Computed values

* W(110) on MgSiN2(010) (β-NaFeO2 structure): r²SCAN+rVV10 interfacial separation 1.89 Å
* Si₃N₄(0001) (β-silicon nitride type) with a Ni(111) overlayer: r²SCAN+rVV10 interfacial separation 1.62 Å
* rock salt-type CaO(110) with a Pt(111) overlayer: r²SCAN+rVV10 interfacial separation 2.33 Å
* Ag(001) on C(110) (diamond structure): r²SCAN+rVV10 interfacial separation 2.01 Å
* lithium metasilicate-type Li₂SiO₃(100) with a W(110) overlayer: r²SCAN+rVV10 interfacial separation 2.35 Å
* BaO-terminated cubic perovskite-type BaZrO₃(001) with a Cu(111) overlayer: r²SCAN+rVV10 interfacial separation 2.56 Å
* Ni(111) on Bi2O3(−101) (bismite structure): r²SCAN+rVV10 interfacial separation 2.06 Å
* bixbyite-type Sc₂O₃(110) with a Zn(0001) overlayer: r²SCAN+rVV10 interfacial separation 2.28 Å
* wurtzite-type AlN(11−20) with an Ir(111) overlayer: r²SCAN+rVV10 interfacial separation 2.15 Å
* Be(0001) on Sc2O3(110) (bixbyite structure): r²SCAN+rVV10 interfacial separation 1.09 Å
* tugarinovite-type MoO₂(010) with a Pt(111) overlayer: r²SCAN+rVV10 interfacial separation 1.91 Å
* zircon-type ZrSiO₄(101) with a Cr(110) overlayer: r²SCAN+rVV10 interfacial separation 1.95 Å
* Os(0001) on Sr-ended SrHfO3(101) (orthorhombic perovskite structure): r²SCAN+rVV10 interfacial separation 2.67 Å
* TiO₂(110) (rutile type) with a Hf(0001) overlayer: r²SCAN+rVV10 interfacial separation 1.07 Å
* fluorite-type ThO₂(110) with a Ni(001) overlayer: r²SCAN+rVV10 interfacial separation 2.20 Å
* RuAl(110) on YAlO3(100) (orthorhombic perovskite structure): r²SCAN+rVV10 interfacial separation 1.70 Å
* HfO₂(−111) (baddeleyite type) with a Pt(111) overlayer: r²SCAN+rVV10 interfacial separation 1.66 Å
* Au(111) on HfSiO4(100) (zircon structure): r²SCAN+rVV10 interfacial separation 2.23 Å
* Pd(111) on TiO2(101) (rutile structure): r²SCAN+rVV10 interfacial separation 1.91 Å
* wolframite-type ZnWO₄(010) with a Cd(0001) overlayer: r²SCAN+rVV10 interfacial separation 2.66 Å
* wurtzite-type BeO(11−20) with a Cu₃Au(111) overlayer: r²SCAN+rVV10 interfacial separation 2.40 Å
* TiSi-terminated Mn5Si3-type Ti₅Si₃(10−11) with a Cu₃Au(111) overlayer: r²SCAN+rVV10 interfacial separation 1.04 Å
* B-type pentoxide-type Ta₂O₅(110) with a Ta(110) overlayer: r²SCAN+rVV10 interfacial separation 1.23 Å
* wurtzite-type BeO(10−10) with an Ag(111) overlayer: r²SCAN+rVV10 interfacial separation 2.64 Å